DFT results

With a mean-field microkinetic model on r2SCAN+rVV10//rev-vdW-DF2 (worse than guessing on published processes), we obtain for thermal atomic layer deposition of molybdenum on molybdenum (321) by alternating exposures to first Mo((CH3)3CN)2(N(CH3)2)2 and then H2 (doses: 10 Pa for 2 s then 100 Pa for 10 s, with 5 s purges) (remark: this model missed its lab check; every site acts as a step edge in the model; the model has no sink for the precursor's carbon, so any that stays limits growth; saturation is unsure, as dense layers rebuild the surface; no growth of Mo, with solid MoC favoured; that may be false, as this functional puts deposition too far uphill) a net Mo GPC at 100 °C of 0.00 atoms/nm², a net Mo GPC at 200 °C of 0.00 atoms/nm², a net Mo GPC at 300 °C of 0.00 atoms/nm² and a net Mo GPC at 400 °C of 0.00 atoms/nm².

With DD-PBE0, we obtain for interstitial F in amorphous InGaZnO4 of low density (5.53 g/cm³) (at a site where it rests at charge -1 as a fluoride ion, with F bonded to Zn at 2.01 Å, In at 2.06 Å, Fermi level at the conduction band minimum, against ½F2) (remark: a learned potential made the glass; not checked against measurements; one site in one model) a charged-state formation energy (q = -1) of -4.38 eV.

Calculations on an O atom (bonded to 1 Ti at 1.81 Å and 1 Hf at 1.97 Å with an angle of 122°; 2.5 Å from the defect's centre; 1.9 Å into the monoclinic HfO2(010) from the electrode's outer plane) at interstitial F (2.6 Å into the monoclinic HfO2(010) from the electrode's outer plane) in a stack of monoclinic HfO2(010) between TiN(001) electrodes with 3.7 more O per nm² with PBEsol ΔSCF on r2SCAN geometries (remark: atoms' shifts narrowly missed their lab check; one small model of the interface; includes a wider rearrangement of the stack; the shift's zero is unsure by a few tenths of an eV) yield a ΔBE(O 1s) vs. the defect-free m-HfO2(010) mean at 3–5.5 Å from the metal of -1.02 eV, a frozen-orbital (initial-state) contribution to the O 1s BE shift relative to the mean line of defect-free monoclinic HfO2(010) at 3–5.5 Å from the metal of -0.29 eV and a final-state (screening) component of the O 1s binding-energy shift with respect to the mean peak position 3–5.5 Å from the metal in monoclinic HfO2(010) without the defect of -0.73 eV.

Calculations on an isolated pair of neutral Ni and Zr atoms (lowest electronic state found, relative to the separate atoms) with scalar-relativistic LDA (remark: not checked against measurements) yield an interaction energy at a separation of 2 Å of -4.930 eV.